With HSE06 hybrid DFT, we obtain for S hopping along O-Si⁴⁺-S(for O) in amorphous SiO2, model B (around 31: Si-O-Si 128° and 130°) a migration barrier of 0 eV.